crystal; space group; case; functional; remark; result
beta-gallium oxide; -; Be dopant on a Ga site complexed with a Cl dopant on an O site (Be_Ga–Cl_O), charge 0, at a 4-fold site of Ga and a 3-fold site of O, Cs symmetry, local vibrational mode: the 2nd highest of 2; r²SCAN; may lie within the host's longitudinal optical band; "proportion of the vibrational mode's kinetic energy localised on the beryllium of the defect 0.38; fractional contribution to the mode kinetic energy from an O atom in the neighbourhood of the defect 0.09; normalized kinetic energy distribution (KED) weight in the mode for a neighboring O atom 1.63 Å away from the defect's Be 0.08; proportion of the vibrational mode's kinetic energy carried by an O neighbour 1.59 Å away from the Be of the defect (greater share of 2 such neighbours) 0.06; kinetic energy distribution (KED) fraction for the more weakly contributing of 2 O atoms located 1.59 Å from the defect Be 0.05"
electron ionization of gaseous AlO(OH) with neutral loss of AlO to leave OH⁺ and 2 free electrons; -; -; PBE0-D3(BJ)//ωB97X-D3(BJ); not checked against measurements; 0 K thermochemical threshold energy 17.53 eV
borophosphosilicate glass with three B and two P to 14 Si (modelled as Si28B6P4O75); -; one N2 molecule, at one cell's bottleneck, in a ring of 4 Si, 1 B, 2 P and 7 O atoms, centred 1.9 Å from the nearest atom of the undisturbed glass, closest contact N to O 2.45 Å; r2SCAN on r2SCAN+rVV10 geometries; "not checked against measurements; the glass is a bond-switching model"; "bottleneck energy of the easiest permeation path through the glass, relative to the permeant in vacuum 1.69 eV; diffusion barrier (highest point on the lowest-barrier path through the glass, relative to the lowest-energy site) 1.76 eV"
α-quartz silica; -; Hf dopant on a Si site complexed with the O vacancy (Hf_Si–V_O), charge -1, spin 1/2, about C1 symmetry, nucleus: O with 2 Si at 1.60 to 1.62 Å, 3.58 Å from the atom with the most spin; HSE06; a lower, rearranged state exists; "¹⁷O HFC principal value Aii (lowest in magnitude) -10.9 MHz; oxygen-17 hyperfine interaction tensor eigenvalue with the middle absolute value -11.1 MHz; ¹⁷O HFC principal value Aii (greatest in magnitude) -14.2 MHz; core contribution to the ¹⁷O Fermi contact term 0.49 MHz"
an extra Ru atom in organosilicate glass (SiCOH) with one methyl group to three Si; -; charge -1, mean over cells' lowest sites; r²SCAN; "this method missed its lab check; the glass is a bond-switching model"; first-neighbour distance of the Ru atom 1.73 Å
In2O3 in the amorphous state; -; "H atom (neighbours In at 1.89 Å (which has 4 O), In at 1.91 Å (5 O); nearest O at 2.80 and 2.92 Å) at an O vacancy holding one H (charge +1; as H on metal; the missing O was bonded to 3 In; nearest metals In at 1.9 Å, In at 2.0 Å, In at 2.9 Å, In at 3.6 Å and In at 3.7 Å)"; r²SCAN; "such values missed their lab check, which had only other elements; a learned potential made the glass"; "²H quadrupole coupling C_Q (eQV_zz/h) 0.065 MHz; EFG tensor asymmetry 0.15"
CH2CHCH2/Ir(211); -; cell cross-section 1.09 nm^2; r2SCAN+rVV10//rev-vdW-DF2; -; "integral formation energy per adsorbate at 0.9 nm⁻², CH4(g)/H2(g) references 0.83 eV; integral formation energy per adsorbate at 1.8 nm⁻², CH4(g)/H2(g) references 0.88 eV; integral formation energy per adsorbate at 2.7 nm⁻², CH4(g)/H2(g) references 1.03 eV; integral formation energy per adsorbate at 3.7 nm⁻², CH4(g)/H2(g) references 1.36 eV; integral formation energy per adsorbate at 4.6 nm⁻², CH4(g)/H2(g) references 1.75 eV; integral formation energy per adsorbate at 5.5 nm⁻², CH4(g)/H2(g) references 2.07 eV"
monoclinic HfO2(010) between TiN(001) electrodes with 3.7 more O per nm²; -; "O atom (bonded to 3 Hf at 2.07 to 2.27 Å; 2.3 Å from the defect's centre; 4.7 Å into the monoclinic HfO2(010) from the electrode's outer plane) at an O vacancy (4.3 Å into the monoclinic HfO2(010) from the electrode's outer plane) in a stack"; PBEsol ΔSCF on r2SCAN geometries; "atoms' shifts narrowly missed their lab check; one small model of the interface; includes a wider rearrangement of the stack; the oxide's binding energies are probably too high"; oxygen 1s photoelectron binding energy Eb below the Fermi level, calibrated to one experimental reference line 530.94 eV
gas-phase dissociative ionization e⁻ + Ti(C5Me5)(OMe)3 → Ti(C5Me5)(OMe)2⁺ + OCH3 + 2 e⁻; -; -; B2GP-PLYP-D3(BJ)//ωB97X-D3(BJ); not checked against measurements; 0 K thermochemical threshold energy 9.52 eV
amorphous phase of In-Ga-Zn-O with 2:3:1 cation stoichiometry; -; "In atom (bonded to 5 O; to 6 O without the defect; 2.30 Å from the defect) at an O vacancy (charge 0; the missing O was bonded to 1 In and 2 Ga; nearest metals Ga at 1.4 Å, Ga at 1.7 Å, In at 2.3 Å, Ga at 3.5 Å and Zn at 3.6 Å)"; r²SCAN; "not checked against measurements; a learned potential made the glass; with the core hole its sign may differ"; "In 1s XPS binding energy shift (initial-state approximation) referenced to the mean of all In sites in the defect-free film 0.19 eV; initial-state chemical shift of the In 1s XPS binding energy from the same atom's defect-free value 0.43 eV"
InGaZnO4 in a low-density amorphous state at 5.24 g/cm³; -; "Ga atom (neighbours O at 1.88, 1.88 and 1.88 Å; H at 1.67 Å; nearest metal In at 3.07 Å; 1.67 Å from the defect) at an O vacancy holding one H (charge +1; as H on metal; the missing O was bonded to 1 In, 2 Ga and 1 Zn; nearest metals Ga at 2.0 Å, Ga at 2.0 Å, Zn at 2.1 Å, In at 2.4 Å and Zn at 3.7 Å)"; HSE06 ΔSCF on r2SCAN geometries; "not checked against measurements; a learned potential made the glass; the structure isn't a minimum in HSE06; without the cell's charged background, about 0.2 eV higher per unit of positive charge"; Ga 2p binding energy relative to the average for gallium in the defect-free film 0.26 eV
Al3N4Y; Cm, No. 8; W dopant on an Y site (W_Y), ordered structure, atoms exchanged with the bulk elements; HSE06; "a hybrid suits this metal reservoir poorly; not checked against measurements"; "ΔHf (EF = E_VBM + Eg/2) 2.29 eV; q minimizing the formation energy E_f(q) at EF = Eg/2 above the VBM 2 e; formation energy E_f of the defect with charge +3 for a Fermi level at the top of the valence band -3.08 eV; formation energy E_f of the defect with charge +2 for a Fermi level at the top of the valence band -1.45 eV; formation energy E_f of the defect with charge +1 for a Fermi level at the top of the valence band 0.81 eV; formation energy E_f of the defect with charge 0 for a Fermi level at the top of the valence band 3.75 eV"